First-principles data

[optB88-vdW//rev-vdW-DF2] CH₂C(ads) → CHC(ads) + H(ads) on the Ru(101̄5) surface (remark: not checked against measurements): ΔE_rxn (species adsorbed separately) = -0.47 eV
[scalar-relativistic r2SCAN] isolated neutral Cu–Zr diatomic system, lowest-lying state found, unrestricted orbitals: net number of unpaired spins at a separation of 1.2 Å = 3, net number of unpaired spins at a separation of 1.3 Å = 3, net number of unpaired spins at a separation of 1.4 Å = 3, net number of unpaired spins at a separation of 1.5 Å = 3, net number of unpaired spins at a separation of 1.6 Å = 3, net number of unpaired spins at a separation of 1.8 Å = 3
[r2SCAN meta-GGA] hexagonal niobium disilicide [#180], Ni incorporated on the Nb sublattice: ΔV_rel, 243-site supercell = -5.9 Å3, minimum interatomic distance between the defect atom and Si = 2.56 angstrom, Bader net charge of the nickel atom forming the defect = -0.06 e
[r2SCAN meta-GGA] O-site N dopant in amorphous InGaZnO (In/Ga/Zn = 4/1/1), at an O site with original In–O bond lengths of 2.14, 2.18, 2.24 and 2.40 Å (remark: a learned potential made the glass; not checked against measurements, and a related check on crystals missed; a single hole may be bound too weakly; one site in one model): effective correlation energy U = 0.37 eV
[a mean-field microkinetic model on r2SCAN+rVV10//rev-vdW-DF2 (worse than guessing on published processes)] thermal NiSi₂ ALD (first pulse: Cp2Ni, second pulse: SiH₃Cl, substrate: Si-terminated NiSi₂(111)), doses: 10 Pa for 2 s then 100 Pa for 10 s, with 5 s purges (remark: this model missed its lab check; growth from the precursor alone may be false; the model has no sink for the precursor's carbon, so any that stays limits growth; some by-products' volatility is assumed; saturation is unsure, as dense layers rebuild the surface; no growth of NiSi2, with solid C favoured; that may be false, as this functional puts deposition too far uphill; not yet steady): net Ni atom uptake per ALD cycle at 300 °C = 0.10 atoms/nm², net Si atom uptake per ALD cycle at 300 °C = 0.042 atoms/nm²
[r2SCAN+rVV10] monoclinic (P21/c) HfO2 with Mo on 6.25% of the cation sites and compensating vacancies on 3.12% of the cation sites, stress-free, one quasi-random Hf29Mo2O64 cell (remark: not checked against measurements): shortest lattice parameter of the pseudocubic cell = 5.081 angstrom, length of the middle pseudocubic axis = 5.177 angstrom, pseudocubic long-axis length = 5.232 angstrom
[HISS] F interstitial in amorphous In-Zn-O (In:Zn = 1:1), fluoride site at q = -1, bond lengths F–In 2.15 Å and F–Zn 2.22 Å, E_F at the CBM, referenced to ½F₂ (remark: a learned potential made the glass; not checked against measurements; one site in one model): defect formation energy E^f[X^q] for q = -1 = -3.46 eV
[LAK on r2SCAN geometries] amorphous Ga-Zn oxide (Ga:Zn = 5:1), Ga atom (neighbours O at 1.82, 1.83, 1.84 and 1.87 Å; nearest metal Ga at 3.08 Å; 4.81 Å from the defect) at an O vacancy (charge +1; the missing O was bonded to 2 Ga and 1 Zn; nearest metals Ga at 1.8 Å, Zn at 2.0 Å, Ga at 2.7 Å, Ga at 3.2 Å and Ga at 3.7 Å) (remark: not checked against measurements; a learned potential made the glass; the isotropic part lacks core polarization; this form is never the stable one in HSE06): isotropic average Tr(A)/3 of the ⁶⁹Ga hyperfine tensor = 54.2 MHz, smallest-magnitude principal value of the ⁶⁹Ga hyperfine tensor = 52.2 MHz, ⁶⁹Ga HFC tensor principal value of intermediate magnitude = 52.6 MHz, largest-magnitude ⁶⁹Ga A-tensor principal component = 57.7 MHz
[r2SCAN+rVV10 on rev-vdW-DF2 geometries] α-cristobalite SiO2(101) with 4.9 single silanols per nm², ordered monolayer of the aminosilane C15H35NSi (O-H* + R-SiMe2(NMe2) → O-SiMe2R* + HNMe2, R = undecyl), 2.45 molecules per nm², 2 per cell (remark: not checked against measurements): grafting energy per molecule from the vapour onto the ungrafted surface (favourable when negative) = -1.56 eV
[DFT-LDA] polar o-HfO₂ co-doped with cation-site Sc (12.5%) and anion-site F (6.25%), zero stress, single Hf₂₈Sc₄O₆₀F₄ SQS, single domain, axis 1 ∥ long axis, axis 3 ∥ P (fluorite reference) (remark: not checked against measurements): elastic stiffness C11 = 411 GPa, elastic stiffness C22 = 397 GPa, elastic stiffness C33 = 395 GPa, elastic stiffness C23 = 136 GPa, elastic stiffness C13 = 127 GPa, elastic stiffness C12 = 162 GPa
[r2SCAN with a full core hole] amorphous indium zinc oxide with an atomic In:Zn ratio of 1:3, O atom (of those within 4 Å) whose 1s level changes most at an O vacancy (charge +2) (remark: such values missed their lab check; a learned potential made the glass; some sites include a lasting rearrangement of the glass): O K-edge XANES onset energy shift with respect to the same atom in the defect-free host, averaged over the 4 sites where the absorber is bonded to 2 In and 2 Zn = -0.18 eV, O K-edge XANES onset energy shift with respect to the same atom in the defect-free host, averaged over the 6 sites where the absorber is bonded to 1 In and 3 Zn = 0.12 eV, shift of the onset of the O K-edge absorption (relative to the same atom without the defect, mean over the 3 sites where it's bonded to 4 Zn) = -0.47 eV, O K-edge absorption centroid shift relative to the same atom without the defect, averaged over 16 sites = -0.05 eV, defect-induced shift of the O K-edge XAS centroid for the same atom (lowest of 16 sites) = -0.39 eV, O K-edge absorption centroid shift relative to the same atom without the defect, maximum over 16 sites = 0.33 eV
[r2SCAN meta-GGA] tetragonal copper dialuminide [#140], Pd incorporated on the Cu sublattice: Pd Bader charge = -3.13 e, magnetic moment on the Pd atom = 0.0 μ_B, V_rel = 4.9 Å3, shortest Pd-Cu interatomic distance = 2.49 angstrom, shortest Pd-Al interatomic distance = 2.58 angstrom
[HSE06 (partly with r2SCAN force constants) + T-matrix and Boltzmann transport] zinc blende boron monoarsenide, Ti incorporated on the B sublattice, neutral charge state, 1 unpaired electron, off-site Ti, resembling a vacancy–interstitial pair, defect concentration 1 × 10²⁰ cm⁻³ (remark: the same calculation in r2SCAN missed its lab check; leaves out scattering by the defect's spin or reorientation; rough, as its electronic state depends on the k-points): average phonon-defect scattering rate at 1.5 THz due to force-constant changes only = 2.5 ns⁻¹, average phonon-defect scattering rate at 2 THz due to force-constant changes only = 16 ns⁻¹, average phonon-defect scattering rate at 3 THz due to force-constant changes only = 190 ns⁻¹, average phonon-defect scattering rate at 4 THz due to force-constant changes only = 140 ns⁻¹, average phonon-defect scattering rate at 6 THz due to force-constant changes only = 150 ns⁻¹, average phonon-defect scattering rate at 8 THz due to force-constant changes only = 130 ns⁻¹
[PBEsol ΔSCF on r2SCAN+rVV10 geometries] β-Si3N4(0001) with 6.0 NH2 and 6.0 NH per nm², N atom (in C4H14N3Ti; bonded to 2 C and Ti; accepting an H bond from N; one of 2 alike) of the adsorbed product of the step N-Ti(NMe2)3* + NH3 → N-Ti(NH2)(NMe2)2* + HNMe2 (earlier: Ti(NMe2)4 binds at N-H and loses NMe2 as HNMe2), coverage 0.67 per nm² (remark: its lab check passed, but had no case like this; the product may have lower forms): N 1s core ionization energy (relative to the vacuum level of the surface with no adsorbate, calibrated using one experimental peak) = 402.18 eV, E_B(N 1s) − E_B(substrate N 1s) = 1.63 eV
[rev-vdW-DF2] MoCl₄* dissociation to MoCl₃* + Cl* on NH/Mo(110) with 10.7 NH species/nm², surface cell area 1.12 nm² (remark: this method missed its lab check on clean surfaces' barriers): E_a,app (from the gas-phase reactant) = -3.10 eV, transition-state energy relative to that on the clean surface, both referenced to the gas phase = 2.48 eV
[PBE0-D3(BJ)] the gas-phase reaction Ti(OMe)3(OEt) → TiH(OMe)3 + MeCHO (remark: not checked against measurements; the saddle lies below the separated products): enthalpy of activation at 298 K (one step) = 208.7 kJ/mol, Δ‡S (one step, 298 K, 1 bar) = -18 J/(mol K)
[transition-state theory with Eckart tunneling on r2SCAN-D4//ωB97X-D3(BJ)] gas-phase ligand exchange Ir(MeCp)(chd) + AlCl3 → Ir(chd)Cl + Al(MeCp)Cl2, chd: 1,3-cyclohexadiene (remark: not checked against measurements; in ωB97M-V at 300 °C it's limited by the products' separation, so only an upper bound): log10 of the high-pressure-limit rate constant (cm³ molecule⁻¹ s⁻¹) at 100 °C = -27.1, log10 of the high-pressure-limit rate constant (cm³ molecule⁻¹ s⁻¹) at 200 °C = -23.1, log10 of the high-pressure-limit rate constant (cm³ molecule⁻¹ s⁻¹) at 300 °C = -20.4, log10 of the high-pressure-limit rate constant (cm³ molecule⁻¹ s⁻¹) at 400 °C = -18.6
[CCSD(T)//PBE0-D3(BJ)] gas-phase reaction Ti(NHMe)(OMe)3 → TiH(OMe)3 + HN=CH2 (remark: not checked against measurements): 298 K reaction enthalpy = 190.6 kJ/mol
[transition-state theory with Eckart tunneling on ωB97M-V//ωB97X-D3(BJ)] addition reaction VOCl₃ + HCl → V(OH)Cl₄ in the gas phase (remark: not checked against measurements; may be far slower at low pressure): log10 of the high-pressure-limit rate constant (cm³ molecule⁻¹ s⁻¹) at 100 °C = -30.7, log10 of the high-pressure-limit rate constant (cm³ molecule⁻¹ s⁻¹) at 200 °C = -27.0, log10 of the high-pressure-limit rate constant (cm³ molecule⁻¹ s⁻¹) at 300 °C = -24.6, log10 of the high-pressure-limit rate constant (cm³ molecule⁻¹ s⁻¹) at 400 °C = -22.9
[ωB97X-D3(BJ)] gaseous MoO(SiH3)F3: net dipole moment = 1.50 D
[r2SCAN meta-GGA] tetragonal tungsten silicide [#139], freestanding 0.68-nm-thick (110)-oriented thin film, thickness: 3 atomic layers, adsorbate: Cl (ordered, top side only), coverage: 5.6 atoms/nm² (remark: magnetic here, unlike the bulk, perhaps spuriously): adsorption height of Cl relative to the highest film atom = 2.35 angstrom, minimum distance between adsorbed Cl and its nearest W neighbor = 2.35 angstrom
[r2SCAN+rVV10] Ca-for-Li substitution at a (112̄0)-plane 180° domain wall in the R3c phase of LiNbO₃, wall of Y type, charge +1, defect at (0.25, 0.25, 0.25) in the non-polar parent phase's rhombohedral cell, coverage of one defect per 82 Å² of wall (remark: not checked against measurements): energy barrier for moving the defect-free domain wall over the same wall area = 0.212 eV
[r2SCAN+rVV10] tetragonal (P42/nmc) phase of HfO₂ doped with Ba on 3.12% of cation sites, with 1.56% of the O sites vacant for charge compensation, coherent with the (001) plane of the polar phase at -1% biaxial strain, in its own most stable orientation, one SQS supercell (Hf₃₁BaO₆₃) (remark: the tetragonal cell is distorted, and is tetragonal only on average): effective coordination of Ba atoms = 8.4, mean bond length around Ba = 2.619 angstrom, effective coordination of Hf atoms = 6.7, mean bond length around Hf = 2.132 angstrom, effective coordination of O atoms = 3.3, mean bond length around O = 2.136 angstrom
[ωB97M-V//ωB97X-D3(BJ)] the gas-phase ligand exchange SiCl(CH3)3 + Si2H6 → SiH(CH3)3 + SiH3SiH2Cl (remark: not checked against measurements): ΔH_r(T = 298 K) = 30.1 kJ/mol, reaction Gibbs free energy (T = 100 °C, p = 1 bar) = 24.1 kJ/mol, reaction Gibbs free energy (T = 200 °C, p = 1 bar) = 22.7 kJ/mol, reaction Gibbs free energy (T = 300 °C, p = 1 bar) = 21.5 kJ/mol, reaction Gibbs free energy (T = 400 °C, p = 1 bar) = 20.3 kJ/mol